isolated neutral La–Os atom pair, head-on approach along the lowest potential curve found, at the stated c.m. energy by scalar-relativistic MP2 (remark: not checked against measurements; lacks spin-orbit coupling, which matters here) -> classical turning point at 100 eV 1.230 angstrom, classical turning point at 300 eV 1.010 angstrom
InMe3 adsorbed on fluorinated bixbyite In2O3(111), with 3.4 bridging F per nm², coverage 0.56 per nm², intact by ωB97M-V//r²SCAN+rVV10 (remark: not checked against measurements; partly dissociated, with a bond stretched by over 18%; at best metastable, as a reacted form is lower in r2SCAN+rVV10; a bond of the surface opens) -> adsorption energy (negative if bound) -1.20 eV
gas-phase dissociation ZnMe(hmds) → Zn(hmds) + CH3, hmds: bis(trimethylsilyl)amido by ωB97M-V//ωB97X-D3(BJ) (remark: not checked against measurements) -> bond dissociation energy (BDE) at 0 K 3.31 eV
a-Al2O3 (7.2 OH/nm²), reaction O-H* + Ru(tmm)(CO)3 → O-Ru(CO)3(tmm·H)* (Ru(tmm)(CO)3 = tricarbonyl(trimethylenemethane)ruthenium) at a full inhibitor layer of acetic acid (bound by AcOH + OH* → C2H3O2* + H2O; 5.4 per nm²), cell footprint 1.11 nm², gas pressure set to 10 Pa by transition-state theory on HSE06-D3(BJ)//r²SCAN+rVV10 (remark: not checked against measurements; a surface atom is drawn up, over an unknown barrier; from a constrained structure, not a true saddle; one patch of a glass that a learned potential made; the final products' energy is unknown; the reference layer relaxed to a lower form; the slab has a lower form; with estimated vibrations) -> log10(r_net / s⁻¹) per site at 150 °C, competing reactions neglected -45.8, log10(r_net / s⁻¹) per site at 250 °C, competing reactions neglected -37.4, log10(r_net / s⁻¹) per site at 350 °C, competing reactions neglected -31.6
Si-terminated NiSi2(111) with an adlayer of CH3O, A = 1.15 nm² by r²SCAN+rVV10//rev-vdW-DF2 (remark: not checked against measurements; the surface itself rearranges; at best metastable in rev-vdW-DF2; may be far too high, as forms that rebuild the surface were set aside) -> coverage-dependent average formation energy per adsorbate, θ = 12.2 nm⁻², relative to CH4, H2O and H2 in the gas phase 0.77 eV
the aqueous cleavage of the Si-N bond of Si(NH2)3-N(SiH3)2 (a cluster model of silicon nitride) by HF2⁻, 3 further explicit waters, etchant at 1 mol/L, associative path by LC-ωPBE-D3(BJ)/SMD//B3LYP-D4 (remark: this method missed its lab check; the change with temperature is unreliable; probably overstates the barrier, as another protonated group would leave first; ωB97M-V's Si-N barriers are far below those from measured etch rates) -> common logarithm of the transition-state theory (TST) rate per bond per second in 1 molar etchant at 80 °C -1.4
a-SiO2 (4.1 OH/nm²), reaction O-H* + Ta(NMe2)5 → O-Ta(NMe2)4* + HNMe2 (Ta(NMe2)5 = pentakis(dimethylamido)tantalum) at a full inhibitor layer of bis(dimethylamino)dimethylsilane (bound by SiMe2(NMe2)2 + H* → SiC4H12N* + C2H7N; 2.1 per nm²), less one molecule per cell,, supercell area of 1.45 nm² by rev-vdW-DF2//r²SCAN+rVV10 (remark: not checked against measurements; one patch of a glass that a learned potential made; the reference layer relaxed to a lower form; the slab has a lower form) -> TS energy relative to separated reactants -0.27 eV, E_TS − E_IS, with the adsorbed state as initial state (IS) 0.52 eV, inhibitor-induced shift in transition-state energy (inhibited minus uninhibited surface, each at its best site) 0.83 eV, reaction energy with the products still adsorbed, referenced to the separated reactants -0.74 eV, net reaction energy with reactants and products at infinite separation -0.32 eV
gaseous PdI, name: palladium monoiodide by r²SCAN-D4//ωB97X-D3(BJ) (remark: not checked against measurements; includes a large, rough spin-orbit shift) -> IE_v 8.62 eV, EA_adiab 2.20 eV
bare Cu(100), reaction Hf(NEtMe)4 → C12H31HfN4* + H* (by C-H scission; Hf(NEtMe)4 = tetrakis(ethylmethylamido)hafnium), 1.01 nm² cell by r²SCAN+rVV10 (remark: crowded by its periodic images) -> C–H separation at the saddle point for the bond that breaks 1.84 angstrom, lower bound on ν_imag of the transition state 538 cm⁻¹
porous organosilicate glass (SiCOH) with two methyl groups to three Si (modelled as Si27C18O45H54), reaction Si-CH3 + HCl → Si-Cl + CH4 of one molecule with one Si-CH3 bond, at one 1.83 Å bond picked as typical, with the attacked Si bonded to 3 O and 1 C, and the leaving C to 3 H and 1 Si at angles of 110°, 110° and 112° to the bond, at the transition state by r²SCAN+rVV10 (remark: the glass is a bond-switching model) -> net charge on the attacked Si by Bader partitioning 3.17 e, partial charge (Bader) on the leaving C -0.52 e, Bader charge on the Cl atom of the molecule -0.67 e, Bader charge on the transferred H atom 0.18 e
Si(OH)⁻ formation by electron attachment to gas-phase SiCl(OH) with loss of a neutral chlorine atom by PBE0-D3(BJ)//ωB97X-D3(BJ) (remark: not checked against measurements) -> thermochemical threshold at 0 K 4.08 eV
bare W(110), intact adsorbed pyrrole, coverage 0.88 per nm² by r²SCAN on r²SCAN+rVV10 geometries -> work function after adsorption 3.85 eV
(0001) face of SiC (4H polytype) bearing one OH per uppermost Si atom, surface O atom (bonded to H and Si; accepting an H bond from O, donating an H bond to O; level with the surface's top heavy atom; one of 12 alike) by HSE06 ΔSCF on r²SCAN+rVV10 geometries (remark: an idealized termination) -> O 1s binding energy (referenced to the vacuum level, calibrated to one measured line) 536.80 eV
perovskite SrHfO3 with 1 Mg for Hf and 2 Ta for Hf in 8 formula units, lowest arrangement found, stress-free, space group P-1, pseudocubic axes a ≤ b ≤ c by DFT-LDA (remark: not checked against measurements) -> lattice parameter a 4.001 angstrom, cell parameter along the b axis 4.003 angstrom, cell parameter along the c axis 4.011 angstrom, cell volume divided by the number of formula units 64.25 Å³, mean bridging-anion bond angle between neighbouring octahedra 157.8 °, largest departure of a unit-cell angle from 90° 0.3 °
reduced-density amorphous InGaZnO4 (ρ = 5.24 g cm⁻³), In atom (with a share of the trapped electrons; neighbours O at 2.17, 2.23, 2.25 and 2.35 Å; nearest metal Ga at 2.70 Å; 1.94 Å from the defect) at an O vacancy (charge 0; the missing O was bonded to 1 In, 1 Ga and 1 Zn; nearest metals Ga at 1.5 Å, In at 1.9 Å, Zn at 3.0 Å, Zn at 3.4 Å and Zn at 3.7 Å) by LAK ΔSCF on r²SCAN geometries (remark: not checked against measurements; a learned potential made the glass) -> indium 3d core-level binding energy minus its mean value in the film without defects 0.22 eV
the gas-phase reaction Hf(CH3O)(MeCp)2(CH3) + cyclo[NHSiH2NHSiH2] → Hf(NHSiH2NHSiH2CH3)(CH3O)(MeCp)2, second reactant: a molecular model of a silazane ring of two Si; surface modeled: silicon nitride by ωB97X-D3(BJ) (remark: a structure keeps a stray imaginary mode) -> second reactant's reacting Si–N bond length 1.73 angstrom, BO_Mayer(Si–N) of the reacting bond in reactant 2 1.05, reaction-site Si charge in the second reactant from Hirshfeld population analysis 0.42 e